Calculated properties

At the LAK on r2SCAN geometries level, an In atom (bonded to 6 O; 3.40 Å from the defect) at interstitial H (charge +1; as a hydroxyl; nearest metals Zn at 2.4 Å, In at 2.6 Å, In at 2.7 Å, In at 2.8 Å and In at 3.4 Å) in amorphous In-Ga-Zn oxide (In:Ga:Zn = 3:1:1) (remark: such values missed their lab check, which had only other elements; a learned potential made the glass) shows a nuclear quadrupole interaction constant C_Q(¹¹⁵In) of 244 MHz. According to optB86b-vdW on r2SCAN geometries, Be on N's site in Nb2N (space group P-31m) (the lowest of the inequivalent sites, rich limits set by the pure elements or spontaneous vacancies, ignoring other compounds) (remark: not checked against measurements) has a defect formation energy of dissolved Be, Nb-rich chemical potentials, bulk Be reference of 1.02 eV and a defect formation energy of dissolved Be, N-rich chemical potentials, bulk Be reference of 4.17 eV. At the r2SCAN level, Ge diffusion via vacancies in Mo<sub>2</sub>C (dimolybdenum carbide) (space group Pbcn) (substituting for Mo, with an Mo vacancy partner, cell setting a < c < b) shows a Bader charge of Ge in the lowest-energy configuration of 0.33 e, a magnetic moment of the germanium atom in the minimum-energy configuration of 0 Bohr magnetons, a defect-induced volume change upon relaxation, lowest-energy state of -1.8 Å^3, a nearest germanium-carbon separation in the lowest-energy state of 2.02 Å and a nearest germanium-molybdenum separation in the lowest-energy state of 2.47 Å. According to ωB97M-V/SMD//B3LYP-D4, the intermediate in the aqueous cleavage of the Si-H bond of Si-H at a corner of a ten-atom cage cut from silicon and capped with H, as on a (111) face (a cluster model of silicon) by water (helped by H3PO4) (3 further explicit waters, etchant at 1 mol/L, associative path; at this point: adduct) has a bond order (Wiberg) of the Si–H linkage to the departing fragment of 0.60, an IAO charge on the central Si atom of 0.48 e, an IAO charge on the leaving H of -0.29 e and a Wiberg bond index of the newly formed Si–O bond of 0.54. At the HISS + transition-state theory with a kT/h prefactor level, an O vacancy near the interface of orthorhombic Hf0.5Zr0.5O2(100) on amorphous Al2O3 (2.3 Å into the amorphous Al2O3 from interface 1, total charge +1, reaction: H in the O vacancy → the vacancy + H on a nearby anion) (remark: one path at one site in one model; not checked against measurements) shows a log₁₀ of the forward reaction rate (s⁻¹) including zero-point energy at 125 °C of -33.0 and a log₁₀ of the forward reaction rate (s⁻¹) including zero-point energy at 400 °C of -14.0. According to r2SCAN, Pd on Ge's site at the 30° Shockley partial in Ge (germanium) (space group Fd-3m) (Burgers vector 1/6⟨112⟩, line along ⟨110⟩, glide plane (111), core structure: glide set, with its core atoms paired along the line, one defect per 16.1 Å of line) has a nearest-neighbor distance of Pd at the dislocation core, charge state -1 of 2.42 Å, a Löwdin charge on Pd at the dislocation core in charge state -1 of 0.37 e, a local magnetic moment of Pd at the dislocation core, charge state -1 (Hirshfeld partitioning) of 0.13 Bohr magnetons, a distance of the lowest-energy site from the dislocation core centre, charge state -1 of 2.1 Å and an excess Voronoi volume of its most stable site in the clean dislocation core, for charge state -1 of 8.5 %. According to transition-state theory on r2SCAN+rVV10, the reaction Si-O + H2 → Si-H + H-O of one molecule with one Si-O bond in amorphous ZrSiO<sub>4</sub> network (scission of one typical 1.67 Å bond, first shell of attacked Si: 4 O, of departing O: 1 Si + 2 Zr, O-centered angles involving this bond 126° and 129°) (remark: not checked against measurements; a learned potential made the glass; may be several orders of magnitude too high; the search is unsure in glasses with a metal; no tunnelling or back reaction) has a log10 of the reaction rate per bond in s⁻¹ at 25 °C, in equilibrium with the gas at 1 bar of -36.3. According to HSE06, an O vacancy plus added NH near the interface between amorphous SiO<sub>2</sub> and the amorphous InGaZnO<sub>4</sub> beneath it (5.6 angstroms inside the SiO<sub>2</sub> (amorphous) from interface 1) (remark: one site in one model; a lower state of another sort isn't counted; not checked against measurements) has a BE relative to a free NH radical (positive = bound), charge state +2 initial and final of 1.52 eV, an energy gain upon attaching a gas-phase NH radical (E<sub>F</sub> − E<sub>VBM</sub> = 0 in amorphous InGaZnO<sub>4</sub>) of 1.52 eV, a binding energy with respect to the gas-phase NH radical (positive when bound) for a Fermi level in the middle of the amorphous InGaZnO<sub>4</sub> band gap of 2.00 eV and a NH binding energy in the n-type limit (ε<sub>F</sub> at the CBM of amorphous InGaZnO<sub>4</sub>, isolated-radical reference, positive means bound) of 4.60 eV. According to PBEsol, the band of the bend of CH bonded to two C and Ru (mixed with the bend of CH bonded to two C and two Ru; the 2nd highest in wavenumber of 6 such; one mode per cell) at the reacting site before the step C5H5* → C5H4* + H* (earlier: Cp is adsorbed alone) on bare Ru(0001) (1.0 nm² cell) (remark: such values missed their lab check in r2SCAN+rVV10) has a harmonic vibrational frequency of 1189 1/cm. At the HSE06 ΔSCF on r2SCAN geometries level, an O atom (neighbours Ga at 1.92 Å (which has 4 O), Zn at 2.04 Å (4 O), Zn at 2.16 Å (5 O), In at 2.25 Å (5 O); 2.76 Å from the defect) at an O vacancy holding one H (charge +1; as H on metal; the missing O was bonded to 2 In and 2 Zn; nearest metals Zn at 1.8 Å, In at 2.2 Å, In at 2.2 Å, Zn at 2.9 Å and Zn at 3.5 Å) in amorphous In-Ga-Zn-O (In:Ga:Zn = 5:1:3) (remark: not checked against measurements; a learned potential made the glass; without the cell's charged background, about 0.2 eV higher per unit of positive charge) shows an O 1s XPS binding energy shift vs. the mean over O atoms in the defect-free film of 0.53 eV. According to r2SCAN, the Cr interstitial in wurtzite beryllia (space group P6<sub>3</sub>mc) (most stable configuration on the diffusion path) (remark: a rival form or path lies close; the supercell may bias an open shell's anisotropy; not checked against measurements) has a P<sub>min</sub> (q = +3, E<sub>F</sub> at VBM), lowest principal value of the elastic dipole tensor P<sub>ij</sub> (P > 0 for expansion) of 17.7 eV, a middle eigenvalue of the elastic dipole tensor, charge state +3, E<sub>F</sub> at the valence band maximum (positive for lattice expansion) of 17.7 eV and a P<sub>max</sub>(q = +3, E<sub>F</sub> = E<sub>VBM</sub>), largest eigenvalue of the elastic dipole tensor (positive = expansion) of 44.8 eV. According to r2SCAN on HSE06 geometries, an Au-on-Si substitution in zinc-blende Si<sub>0.5</sub>Ge<sub>0.5</sub> (an ordered alloy, charge 0, spin 1/2, about Cs symmetry, nucleus: Si with 4 Ge at 2.35 to 2.40 Å, 4.78 Å from the atom with the most spin) (remark: not the lowest state that a search found; the ground state is unsure; sensitive to the k-mesh; rough, as it's sensitive to the k-mesh; the isotropic part lacks core polarization) has an isotropic part of the ²⁹Si hyperfine tensor of 9.93 MHz and a ²⁹Si dipolar hyperfine coupling T (A∥ = a<sub>iso</sub> + 2T) of 1.89 MHz. According to rev-vdW-DF2, (CH<sub>3</sub>)<sub>3</sub>CNH<sub>2</sub>* dissociation to (CH<sub>3</sub>)<sub>3</sub>CNH* + H* on (CH<sub>3</sub>)<sub>3</sub>CN/Mo(110) with 2.9 (CH<sub>3</sub>)<sub>3</sub>CN species/nm² (lateral cell area: 1.75 nm²) (remark: this method missed its lab check on clean surfaces' barriers; the clean surface's cell may differ in width) has a coverage-induced shift of the transition-state energy from its clean-surface value, both relative to the gas phase of 1.10 eV. According to DD-RSH-CAM, an Au-on-Si substitution in hafnon (hafnium orthosilicate) (remark: spin-orbit coupling matters here, and is left out; less sure for a partly filled d or f shell) has an ε(+/0) − E<sub>v</sub> of 1.81 eV, a donor ionization energy (+/0) of 7.09 eV, an acceptor ionization energy (0/-) of 3.02 eV, an E<sub>c</sub> − ε(0/-) of 5.87 eV, an ε(-/2-) − E<sub>v</sub> of 4.46 eV and an E<sub>c</sub> − ε(-/2-) of 4.43 eV. At the HSE06 on r2SCAN geometries level, an In atom (neighbours O at 2.12, 2.12, 2.21, 2.22, 2.30 and 2.33 Å; nearest metal Zn at 2.97 Å; 4.78 Å from the defect) at an O vacancy with one H 2.1 Å away (charge 0; as H on metal; the missing O was bonded to 4 Zn; the metals nearest to the vacant site are Zn at 1.9 Å, Zn at 2.0 Å, Zn at 2.1 Å, Zn at 2.4 Å and Zn at 2.7 Å) in amorphous In-Zn mixed oxide with a molar In-to-Zn ratio of 1:5 (remark: not checked against measurements; a learned potential made the glass; it may ionize in a larger cell; this method's Ga and In couplings were 30 to 70% too small in two measured radicals; the isotropic part lacks core polarization; this form is never the stable one in HSE06) shows an isotropic part of the ¹¹⁵In hyperfine tensor of 133 MHz, a principal value of A(¹¹⁵In) with the smallest magnitude of 132 MHz, a principal value of A(¹¹⁵In) with the second-largest magnitude of 133 MHz and a ¹¹⁵In hyperfine coupling tensor principal component (largest in magnitude) of 133 MHz. At the PBEsol ΔSCF on r2SCAN+rVV10 geometries level, a C atom (bonded to H, O and 2 C; one of 4 alike) of intact adsorbed Ti(OiPr)4 on OH-terminated m-HfO<sub>2</sub>(-111) (terminal OH: 2.3 nm⁻², bridging OH: 2.3 nm⁻²) (0.57 nm⁻² coverage) (remark: not checked against measurements) shows a core-level C 1s binding-energy shift (relative to C bonded to H, O and 2 C in gaseous Ti(OiPr)4) of -0.56 eV. At the HSE06-D3(BJ)//r2SCAN+rVV10 level, the ligand transfer F* + SiCl3(CH3) → Cl* + SiFCl2(CH3), which hands Cl to a top Hf atom (originally bonded to 6 F) on HfF<sub>4</sub> in amorphous form (A = 1.39 nm² per surface cell) (remark: not checked against measurements; one site of one small amorphous model) shows an adsorption energy before reaction (negative if bound) of -0.63 eV, an energy of reaction between the separated reactants and the separated products of -0.32 eV, an energy change from the separated reactants to the products as adsorbed, desorption not included of -0.87 eV and a product desorption energy of 0.55 eV. At the HSE06 ΔSCF level, a C atom (bonded to 3 C at 1.52 to 1.56 Å; 0.5 Å from the defect's centre; 5.7 Å into the 4H-SiC from the interface at the Si face (0001) of 4H-SiC) at a Si vacancy (charge +1; spin moment 1 μB; 5.8 Å into the 4H-SiC from the interface at the Si face (0001) of 4H-SiC) in a stack of SiO<sub>2</sub>/4H-SiC stack with (0001) and (000-1) interfaces (remark: atoms' shifts narrowly missed their lab check; one small model of the interface; the mean of any spin-split line; atoms move off their sites) shows a C 1s chemical shift relative to the same atom in the absence of the defect of 2.42 eV. At the RPBE//rev-vdW-DF2 level, ligand dissociation on Al/Ru-terminated RuAl(110) (*Ru(cyclo[CH<sub>2</sub>CHCHCHCHCH])(C<sub>6</sub>H<sub>6</sub>) → *Ru(C<sub>6</sub>H<sub>6</sub>) + *cyclo[CH<sub>2</sub>CHCHCHCHCH]) (remark: an adsorbate's ring lies on the surface, and has nearly left its metal) shows an activation energy from the adsorbed reactant of 0.26 eV. At the rev-vdW-DF2 level, the elementary step HCOOH* + * → HCOO* + H* on Ir(100) (remark: not checked against measurements) shows a reaction energy with each species adsorbed separately of -0.80 eV. According to HSE06-D3(BJ)//r2SCAN+rVV10, the reaction YI2* + F* → Y vacancy + YFI2(g) at a top Y atom (originally bonded to 8 F) on (010) surface of YF<sub>3</sub> (A = 1.66 nm² per surface cell) (remark: not checked against measurements) has an E<sub>des</sub> of the etch product of 6.02 eV. At the r2SCAN level, diffusion of interstitial I in NiSi (nickel monosilicide) (space group Pnma) (I on a Si site with the Si atom pushed out at rest, highest saddle for 3D diffusion, I coordinated by 2 Ni and 5 Si, host Ni and Si displaced from lattice sites) shows a lowest of the three local vibrational mode energies of I (host atoms fixed) of 14 meV, an I vibrational energy ħω (middle of three modes, frozen host lattice) of 16 meV and a highest I vibrational frequency ħω in the rigid-lattice approximation of 21 meV. At the PBE0-D3(BJ) on r2SCAN+rVV10 geometries level, the reaction Ge-S + H2 → Ge-H + H-S of one molecule with one Ge-S bond in amorphous GeS<sub>2</sub> network (for one 2.25 Å Ge–S bond chosen for its low-energy transition state, attacked Ge coordinated by 4 S, leaving S by 2 Ge, Ge–S–Ge angle 104°) (remark: a learned potential made the glass) shows a calculated supercell bandgap at the Γ point prior to insertion of the molecule of 2.79 eV and a calculated Γ-point band gap of the product supercell of 2.89 eV. At the HSE06+D3(BJ)//r2SCAN+rVV10 level, a 6-atom Zn cluster on monolayer h-BN (unreacted with the surface) (remark: the same calculation in r2SCAN+rVV10 missed its lab check; a larger cell may hold a lower, longer shape) shows an energy of the heaped or upright form relative to the flat-lying form of -0.16 eV. According to RPBE//rev-vdW-DF2, Pt(111) with adsorbed Pt(CH<sub>2</sub>CHCH<sub>2</sub>)(CH<sub>2</sub>CHCH) (remark: the same calculation in rev-vdW-DF2 missed its lab check) has a ΔE<sub>f</sub> (vs. Pt(s), CH<sub>4</sub>(g), H<sub>2</sub>(g)) of 6.99 eV. At the HSE06 level, a vanadium-on-Ga substitution in zinc-blende gallium(III) arsenide (space group F-43m) (charge -1, spin 3/2, about C3v symmetry, nucleus: As with 3 Ga at 2.42 to 2.44 Å and 1 V at 2.51 Å, 2.51 Å from the atom with the most spin, mean of 3 alike) (remark: the isotropic part lacks core polarization; in a test radical the isotropic part was over 25% off the all-electron value) shows a ⁷⁵As A-tensor principal value closest to zero of -42.3 MHz, a ⁷⁵As A-tensor principal value (second largest in magnitude) of -43.1 MHz and a ⁷⁵As hyperfine principal component A<sub>zz</sub> (largest in magnitude) of -50.9 MHz. At the r2SCAN level, C diffusion along the coincidence interface of Mo(110) with TiN(001) (matched at 12:10 surface cells, rotated by 26.2°, TiN strained by -1.9% and -4.1%) (remark: this method missed its lab check; an idealized interface) shows an E(substitutional C) − E(most stable C state there) of 1.62 eV and an energy of interstitial C above the most favourable C configuration there of 0.00 eV. According to optB88-vdW//rev-vdW-DF2, AlH(CH<sub>3</sub>)<sub>2</sub> on Al/Co-terminated CoAl(110) at an initial Al adatom coverage of 14.3 × 10¹⁴ cm⁻² (lateral cell area: 0.91 nm²) (remark: the same calculation in rev-vdW-DF2 missed its lab check on clean surfaces; it may split as it lands; an adsorbed state may be short-lived) has a ΔΔE_ads vs. clean surface (positive = weaker binding) of 0.72 eV. According to PBEsol on r2SCAN geometries, Re on Ta's site in amorphous Cu50Ta50 (mean over sites) (remark: not checked against measurements; a learned potential made the glass; only 2 sites gave a value) has a substitutional formation energy referenced to bulk Re and bulk Ta of -0.11 eV. At the PBEsol (partly with r2SCAN force constants) + T-matrix and Boltzmann transport level, a La-on-Sn substitution in tetragonal rutile stannic oxide (q = -1, without phonon-carrier scattering, orientational average) (remark: the same calculation in r2SCAN missed its lab check on dopants that give free carriers; the defect's scattering is probably a little low) shows a defect concentration giving Δκ<sub>L</sub>/κ<sub>L</sub>,0 = −10% at 300 K of 1.8e+19 cm^-3 and a defect concentration giving Δκ<sub>L</sub>/κ<sub>L</sub>,0 = −50% at 300 K of 2.4e+20 cm^-3. According to rev-vdW-DF2//r2SCAN+rVV10, the removal of one surface atom as Si(g) on initially bare Si(100), with buckled dimers (p(2×2)), after adsorbing 13.5 S per nm² (1.18 nm² cell) (remark: not checked against measurements; a rebuilt layer, which a real surface needn't reach; an upper bound) has a removal energy of the most easily removed site found, with surface species providing any ligands of 7.14 eV. According to transition-state theory on r2SCAN+rVV10, one H2O molecule in amorphous MgAl<sub>2</sub>O<sub>4</sub> network (diffusion bottleneck in a single cell, its center 1.09 Å from the closest atom of the guest-free glass, closest contact d(H–O) = 1.47 Å) (remark: not checked against measurements; a learned potential made the glass; bonds of the glass change; for the intact gas, which may also react with the glass; the gas reacts beyond the saddle; uncertain by an order of magnitude or more; a real film may be far more permeable) has a log10(P in mol/m/s/Pa) for the given cell, dilute-gas regime, 25 °C of -58.4, a log10(P in mol/m/s/Pa) for the given cell, dilute-gas regime, 200 °C of -42.9 and a log10(P in mol/m/s/Pa) for the given cell, dilute-gas regime, 400 °C of -35.0.